{"formula": "orthorhombic Rb2CuAs", "sg": "Cmcm, orthorhombic", "xc": "DD-r2SCANH with spin-orbit coupling", "DD-r²SCANH E_g(min. direct) − E_g(fundamental) [eV]": 0.00}
{"formula": "KInTe2", "sg": "I4/mcm", "xc": "DD-r2SCANH with spin-orbit coupling", "DD-r²SCANH E_g(min. direct) − E_g(fundamental) [eV]": 0.38}
{"formula": "Li2MgO2", "sg": "P-3m1", "xc": "DD-r2SCANH", "DD-r²SCANH E_g(min. direct) − E_g(fundamental) [eV]": 0.00}
{"formula": "monoclinic aluminum thiophosphate", "sg": "P21/c, monoclinic", "xc": "DD-r2SCANH", "DD-r²SCANH E_g(min. direct) − E_g(fundamental) [eV]": 0.07}
{"formula": "rhombohedral LiZnSnSbO6", "sg": "R3, rhombohedral", "xc": "DD-r2SCANH with spin-orbit coupling", "DD-r²SCANH E_g(min. direct) − E_g(fundamental) [eV]": 0.08}
{"formula": "Ba2CaO2I2", "sg": "I4/mmm", "xc": "DD-r2SCANH with spin-orbit coupling", "DD-r²SCANH E_g(min. direct) − E_g(fundamental) [eV]": 0.15}
{"formula": "cubic Pb2RhTaO6", "sg": "Fm-3m, cubic", "xc": "DD-r2SCANH with spin-orbit coupling", "DD-r²SCANH E_g(min. direct) − E_g(fundamental) [eV]": 0.00}
{"formula": "rhombohedral Cu2GaAlO4", "sg": "R-3m, rhombohedral", "xc": "DD-r2SCANH with spin-orbit coupling", "DD-r²SCANH E_g(min. direct) − E_g(fundamental) [eV]": 1.01}
{"formula": "Cu3Cd2Zn2Al3Te8Se2", "sg": "P1", "xc": "DD-r2SCANH with spin-orbit coupling", "DD-r²SCANH E_g(min. direct) − E_g(fundamental) [eV]": 0.00}
{"formula": "monoclinic ZnBeSi2N4", "sg": "Pc, monoclinic", "xc": "DD-r2SCANH with spin-orbit coupling", "DD-r²SCANH E_g(min. direct) − E_g(fundamental) [eV]": 0.08}
{"formula": "Zn3Se2S", "sg": "Cc", "xc": "DD-r2SCANH with spin-orbit coupling", "DD-r²SCANH E_g(min. direct) − E_g(fundamental) [eV]": 0.00}
{"formula": "cubic Ca2SiSe4", "sg": "Fd-3m, cubic", "xc": "DD-r2SCANH with spin-orbit coupling", "DD-r²SCANH E_g(min. direct) − E_g(fundamental) [eV]": 0.00}
{"formula": "MgZnO2", "sg": "Pmc21", "xc": "DD-r2SCANH with spin-orbit coupling", "DD-r²SCANH E_g(min. direct) − E_g(fundamental) [eV]": 0.00}
{"formula": "tetragonal Zn3OF4", "sg": "P-4m2, tetragonal", "xc": "DD-r2SCANH with spin-orbit coupling", "DD-r²SCANH E_g(min. direct) − E_g(fundamental) [eV]": 0.00}
{"formula": "hexagonal Ba3Hf3O6(BO3)2", "sg": "P-62m, hexagonal", "xc": "DD-r2SCANH with spin-orbit coupling", "DD-r²SCANH E_g(min. direct) − E_g(fundamental) [eV]": 0.19}
{"formula": "Cd3SnSF6", "sg": "R3m", "xc": "DD-r2SCANH with spin-orbit coupling", "DD-r²SCANH E_g(min. direct) − E_g(fundamental) [eV]": 0.00}